Simulation summary

crystal; functional; remark; energy change on moving the impurity to this site from an equivalent site 3.8 Å below the surface [eV]
Ga substituting for one Ti atom at a depth of 1.1 Å in Si/Ti-terminated Ti5Si3(0001); rev-vdW-DF2; "this method missed its lab check on pure metals; reference state: run without spin, though it may be magnetic"; -0.06